Compound  Symmetry  System  Method  Remark  Result  observed
Ag<sub>2</sub>CdPbTe<sub>4</sub>  No. 121  -  DFT (PBEsol)  -  lowest optical phonon at the zone centre (negative if imaginary) 28.41 cm⁻¹  -
hcp elemental ruthenium  No. 194  -1% uniaxial strain along [1-100]  PET-MAD-S 1.6 (machine-learned potential)  -  lowest optical phonon at the zone centre (negative if imaginary) 188.9 cm⁻¹  -
Al<sub>7</sub>P<sub>5</sub>Sb<sub>2</sub>  No. 160  -  PET-OMat-S (machine-learned potential)  -  lowest optical phonon at the zone centre (negative if imaginary) 37.16 cm⁻¹; mean lattice thermal conductivity at 300 K 22.36 W/(m K); lattice thermal conductivity across the c axis at 300 K 27.77 W/(m K); lattice thermal conductivity along the c axis at 300 K 11.54 W/(m K); mean lattice thermal conductivity at 300 K with a single isotope of each element 22.52 W/(m K)  -
scheelite-type HfSiO4  I41/a  -2.4% biaxial strain in the (110) plane  r2SCAN meta-GGA  -  lowest optical phonon at the zone centre (negative if imaginary) 152.5 cm⁻¹; mean electronic relative permittivity 4.026; long-wavelength refractive index (mean over directions) 2.006  unstrained HfSiO4 (phase not stated): electronic permittivity 3.8
FeCo<sub>2</sub>Pt  No. 123  -  SevenNet-l3i5 (machine-learned potential)  -  lowest optical phonon at the zone centre (negative if imaginary) 64.35 cm⁻¹  -
ordered In<sub>0.2</sub>Ga<sub>0.8</sub>P  No. 119  -  HSE06 hybrid DFT  -  lowest optical phonon at the zone centre (negative if imaginary) 67.03 cm⁻¹  -
PbSnSSe  No. 160  +2.4% biaxial strain in the (0001) plane  DFT-LDA  -  lowest optical phonon at the zone centre (negative if imaginary) -47.15 cm⁻¹  -
C5N4  R3c  at 2 GPa  HSE06+D3  -  lowest optical phonon at the zone centre (negative if imaginary) 73.60 cm⁻¹  -
Na2Al2STeSe2  C2  -  PET-MAD-S 1.6 (machine-learned potential)  -  lowest optical phonon at the zone centre (negative if imaginary) 54.85 cm⁻¹  -
Cs<sub>4</sub>BeAs<sub>2</sub>  No. 166  -  PET-OMat-S+D3(BJ) (machine-learned potential)  -  lowest optical phonon at the zone centre (negative if imaginary) 33.36 cm⁻¹; mean lattice thermal conductivity at 300 K 0.535 W/(m K); lattice thermal conductivity across the c axis at 300 K 0.542 W/(m K); lattice thermal conductivity along the c axis at 300 K 0.521 W/(m K); mean lattice thermal conductivity at 300 K with a single isotope of each element 0.535 W/(m K)  -
ZrSn<sub>2</sub>S<sub>2</sub>Se<sub>4</sub>  No. 156  -1.2% uniaxial strain along [0001]  HSE06+D3(BJ)  -  lowest optical phonon at the zone centre (negative if imaginary) 27.48 cm⁻¹  -
Zr3PtSe8  P-3m1  at 1.5 GPa  r²SCAN+D3(BJ)  -  lowest optical phonon at the zone centre (negative if imaginary) 21.86 cm⁻¹  -
V<sub>2</sub>W<sub>2</sub>CN  No. 119  -  DFT (PBEsol)  -  lowest optical phonon at the zone centre (negative if imaginary) 145.1 cm⁻¹; resistivity from phonons at 300 K (in the basal plane) 23.32 μΩ cm; resistivity from phonons at 300 K (along c) 26.78 μΩ cm; electron-phonon coupling constant λ 0.442; electrons' mean free path at 300 K 4.731 nm  -
ordered Zn<sub>0.5</sub>Hg<sub>0.5</sub>S  No. 31  -1.5% biaxial strain in the (001) plane  PET-OMAD-S (machine-learned potential)  -  lowest optical phonon at the zone centre (negative if imaginary) 18.36 cm⁻¹  -
tellurium(IV) oxide (TeO<sub>2</sub>)  No. 5  at 1.5 GPa  DFT (PBEsol)  -  lowest optical phonon at the zone centre (negative if imaginary) 114.1 cm⁻¹; mean lattice thermal conductivity at 300 K 2.478 W/(m K); mean lattice thermal conductivity at 300 K with a single isotope of each element 2.486 W/(m K)  TeO2 (paratellurite, P41212) at ambient pressure: thermal conductivity 3 W/(m K) (single crystal)
SrPbCu<sub>2</sub>As<sub>2</sub>  No. 164  -  HSE12  -  lowest optical phonon at the zone centre (negative if imaginary) 46.71 cm⁻¹  -
Y<sub>3</sub>SbS<sub>2</sub>  No. 71  -  MACE-MPA-0 (machine-learned potential)  -  lowest optical phonon at the zone centre (negative if imaginary) 58.48 cm⁻¹  -
hcp Fe  P63/mmc  -  DFT (PBEsol)  -  lowest optical phonon at the zone centre (negative if imaginary) 245.4 cm⁻¹  -
Ga<sub>4</sub>AlBP<sub>6</sub>  No. 156  -  GFN1-xTB (tight binding)  -  lowest optical phonon at the zone centre (negative if imaginary) 47.07 cm⁻¹  -
Ti<sub>2</sub>Bi  No. 139  +3% biaxial strain in the (100) plane  r2SCAN meta-GGA  -  lowest optical phonon at the zone centre (negative if imaginary) 65.24 cm⁻¹  -
Ti5Pt3  P-4m2  -  HSE06 hybrid DFT  -  lowest optical phonon at the zone centre (negative if imaginary) 101.8 cm⁻¹  -
rocksalt titanium(IV) carbide  -  +0.75% uniaxial strain along [001]  PET-MAD-S 1.6 (machine-learned potential)  -  lowest optical phonon at the zone centre (negative if imaginary) 447.3 cm⁻¹  -
LaNiGa  No. 129  -  DFT (PBEsol)  -  lowest optical phonon at the zone centre (negative if imaginary) 76.02 cm⁻¹  -
iron palladium (FePd)  No. 141  -  r2SCAN meta-GGA  doubtful  lowest optical phonon at the zone centre (negative if imaginary) -236.9 cm⁻¹  -
PbRuF6  R-3  -  r2SCAN meta-GGA  doubtful: the run may have ended in a false, metastable or unconverged electronic or spin state  lowest optical phonon at the zone centre (negative if imaginary) -956.0 cm⁻¹  -
CuInGeO<sub>4</sub>  No. 82  -  r2SCAN meta-GGA  -  lowest optical phonon at the zone centre (negative if imaginary) -50.12 cm⁻¹  -
Al<sub>2</sub>WO<sub>6</sub>  No. 162  at 10 GPa  DFT (PBEsol)  -  lowest optical phonon at the zone centre (negative if imaginary) 264.0 cm⁻¹; mean lattice thermal conductivity at 300 K 33.37 W/(m K); lattice thermal conductivity across the c axis at 300 K 31.67 W/(m K); lattice thermal conductivity along the c axis at 300 K 36.78 W/(m K); mean lattice thermal conductivity at 300 K with a single isotope of each element 33.83 W/(m K)  -
NiZn2Si  I4/mmm  -  DFT (PBEsol)  -  lowest optical phonon at the zone centre (negative if imaginary) 119.8 cm⁻¹  -
B<sub>4</sub>PAsSb<sub>2</sub>  No. 38  +0.75% biaxial strain in the (010) plane  r2SCAN meta-GGA  -  lowest optical phonon at the zone centre (negative if imaginary) 100.3 cm⁻¹; mean lattice thermal conductivity at 300 K 146.5 W/(m K); mean lattice thermal conductivity at 300 K with a single isotope of each element 173.2 W/(m K)  -
ordered Mg<sub>0.5</sub>Zn<sub>0.5</sub>O  No. 186  at 3 GPa  DFT (PBEsol)  -  lowest optical phonon at the zone centre (negative if imaginary) 76.01 cm⁻¹; mean lattice thermal conductivity at 300 K 36.96 W/(m K); lattice thermal conductivity across the c axis at 300 K 43.11 W/(m K); lattice thermal conductivity along the c axis at 300 K 24.66 W/(m K); mean lattice thermal conductivity at 300 K with a single isotope of each element 40.41 W/(m K)  -
AgLa2Y  P4mm  -  MACE-MPA-0 (machine-learned potential)  -  lowest optical phonon at the zone centre (negative if imaginary) 51.86 cm⁻¹  -
Y3PdAg2  P4/mmm  -  DFT (PBEsol)  -  lowest optical phonon at the zone centre (negative if imaginary) 59.79 cm⁻¹  -